Calculated properties

According to PBEsol on r2SCAN+rVV10 geometries, a free-standing (112) film of 8 cation layers cut from tetragonal (P42/nmc) HfO2 (indexed on a 3.6 × 3.6 × 5.2 Å cell, at -3% biaxial strain, bare) (remark: not checked against measurements; it may have no barrier to the lower form; only metastable) has a surface energy per unit area (mean of both faces, relative to the equally strained crystal) of 1.57 J/m^2, a relative energy (unstrained monoclinic P21/c bulk taken as zero) of 615.2 meV per cation and an absolute value of the vacuum-level discontinuity across the film of 0.00 eV.
At the LDA on r2SCAN+rVV10 geometries level, a slab model of the monoclinic ZrO2 (110) surface (P21/c, free-standing, 8 cation layers) (with 3 × (O added as a peroxide) on each face per 39 Å² cell) (remark: not checked against measurements) shows a surface energy per unit area (mean of both faces, relative to the crystal and free O2 at 0 K) of 1.65 J/m^2, a ΔE vs. bulk m-phase (P21/c) and free O2 at 0 K of 496.3 meV per cation, an oxygen adsorption energy E_ads per adatom in the peroxo configuration, with respect to the clean film and O2 (exothermic if negative) of 0.070 eV and an absolute value of the vacuum-level discontinuity across the film of 0.00 eV.
According to r2SCAN on r2SCAN+rVV10 geometries, a slab model of the monoclinic Hf0.5Zr0.5O2 (001) surface (P21/c, free-standing, 7 cation layers) (Hf and Zr in alternate planes, bare) (remark: not checked against measurements) has a surface energy per unit area (mean of both faces) of 1.67 J/m^2, an energy difference E − Em (m: bulk monoclinic P21/c phase) of 397.1 meV per cation, a polymorph energy of the bulk from which the slab was cut, measured from the monoclinic (P21/c) bulk of 0.3 meV per cation and an absolute value of the vacuum-level discontinuity across the film of 0.11 eV.
According to PBEsol on r2SCAN+rVV10 geometries, a free-standing (100) film of 8 cation layers cut from β (C2/m) Ga2O3 (indexed on a 12.2 × 3.0 × 5.8 Å cell, bare) (remark: not checked against measurements) has a surface energy per unit area (mean of both faces) of 0.59 J/m^2, an energy relative to the bulk β (C2/m) phase of 81.5 meV per cation and an absolute value of the vacuum-level discontinuity across the film of 0.00 eV.
At the optB88-vdW//rev-vdW-DF2 level, a (100)-oriented surface of molybdenum silicide (MoSi2) (I4/mmm) (axes: 3.2 × 3.2 × 7.9 Å) (remark: not checked against measurements) shows a surface energy per unit area of 2.65 J/m^2.
At the r2SCAN+rVV10 level, an unsupported (01-12) slab of corundum-type α-Al2O3 (space group R-3c) containing 8 cation layers (indexed on a 4.8 × 4.8 × 13.0 Å cell, in-plane lattice relaxed, with areas as cut, bare) (remark: not checked against measurements) shows a surface energy per unit area (mean of both faces) of 2.18 J/m^2, an energy relative to the bulk α (corundum, R-3c) phase of 414.1 meV per cation and an absolute value of the vacuum-level discontinuity across the film of 0.00 eV.
At the RPBE//rev-vdW-DF2 level, a (102)-oriented surface of Al-Ti compound Al3Ti (I4/mmm) (axes: 3.8 × 3.8 × 8.6 Å) (remark: not checked against measurements) shows a surface energy per unit area of 1.80 J/m^2.
At the HSE06 on r2SCAN+rVV10 geometries level, the 3-cation-layer rutile (P42/mnm) TiO2(101) slab in vacuum (bare) (remark: not checked against measurements) shows a surface energy per unit area (mean of both faces) of 1.28 J/m^2 and an absolute value of the vacuum-level discontinuity across the film of 0.00 eV.